DFT results

With RPBE on rescaled r2SCAN geometries, we obtain for a suspended (101)-oriented film, 1.76 nm in thickness, of ditantalum silicide (Ta₂Si) in I4/mcm (27-atomic-layer slab, both surfaces Ta-terminated, unrelaxed spacing of 0.34 Å to the subsurface Si layer, T = 300 K, transport along [010]) (remark: not checked against measurements) a ballistic conductance per width of 4.49 G₀/nm, a ballistic conductance per cross-sectional area of 0.196 ×10¹⁵ S/m², a ratio to the bulk's ballistic conductance per area of 0.489 and a ratio to the bulk's conductivity (at the same constant relaxation time) of 0.180.
Calculations on an O atom (neighbours Ga at 1.80 Å (which has 4 O), Ga at 1.86 Å (5 O), In at 2.14 Å (4 O); 3.3 Å from the defect) at an O vacancy with one H 2.8 Å away (charge 0; as H on metal; the missing O was bonded to 1 In and 2 Ga; the metals nearest to the vacant site are Ga at 2.1 Å, In at 2.2 Å, Ga at 2.6 Å, In at 2.8 Å and Ga at 3.2 Å) in amorphous InGaO_x (In/Ga = 1/5) with LAK on r2SCAN geometries (remark: a learned potential made the glass; this form is never the stable one in HSE06) yield a net s spin on the atom (in its PAW sphere) of 0.012 electrons and a net p spin on the atom (in its PAW sphere) of 0.071 electrons.
Calculations on the 12 O atoms (those within 4 Å of the defect) at an O vacancy (charge +2; the missing O was bonded to 1 In and 3 Zn; nearest metals Zn at 1.9 Å, Zn at 2.1 Å, In at 2.5 Å, Zn at 2.6 Å and Zn at 3.1 Å) in In-Ga-Zn oxide (amorphous, 2:1:3 metal atomic ratio) with DFT (r2SCAN) (remark: not checked against measurements; a learned potential made the glass; without the cell's charged background, about 0.2 eV higher per unit of positive charge) yield a mean initial-state O 1s binding-energy shift (relative to the same atoms without the defect) of 0.05 eV.
Calculations on adsorbed CH₃CH(CH₃)CH₃ on Al/Ru-terminated RuAl(110) with detailed balance with unit sticking on rev-vdW-DF2 (remark: this method missed its lab check on binding energies) yield a log10 of the desorption rate constant in s⁻¹ (200 °C) of 9.6, a log10 of the desorption rate constant in s⁻¹ (300 °C) of 10.6 and a log10 of the desorption rate constant in s⁻¹ (400 °C) of 11.3.
With r2SCAN+rVV10, we obtain for a 3-atom Co cluster on bare monoclinic ZrO2(-111) (lowest form found, unreacted with the surface) (remark: this method missed its lab check; rests on an intact structure that is metastable against reacting with the surface) a binding energy per atom against isolated adatoms (positive if bound) of 0.92 eV and an energy to detach one atom as an isolated adatom of 1.40 eV.
Calculations on 4 layers of GaS stacked AbbA BccB CbbC BaaB (anion sites in capitals) (bottom-up stacking notation, uppercase anions) with optB86b-vdW (remark: not checked against measurements) yield a valence band maximum relative to the vacuum above of -5.916 eV and a conduction band minimum relative to the vacuum above of -4.118 eV.
With r2SCAN on HSE06 geometries, we obtain for a complex of a substitutional Pt dopant and a substitutional Zn dopant (Pt(Si)–Zn(Si)) in silicon (Si) (charge -1, spin 1/2, about Cs symmetry, nucleus: Si with 3 Si at 2.33 to 2.35 Å and 1 Zn at 2.35 Å, 3.9 Å from the atom with the most spin) (remark: sensitive to the k-mesh; rough, as it's sensitive to the k-mesh; the isotropic part lacks core polarization) an isotropic ²⁹Si hyperfine coupling a of -54.7 MHz and an axial ²⁹Si hyperfine coupling b (A∥ = a + 2b) of -7.32 MHz.
With PBEsol on r2SCAN+rVV10 geometries, we obtain for a Pca2_1 ZrO₂ (111) slab in vacuum (6 cation layers) (polar axis c, with 1 × (OH⁻ added on the positive face and H⁺ added on the negative face), doped with 1 Ge for Zr per 46 Å² cell, dopants in the outermost cation layer at the polarization's positive face) (remark: the same calculation in r2SCAN+rVV10 missed its lab check) a segregation energy from the film's middle (negative if favorable) of -0.626 eV per Ge.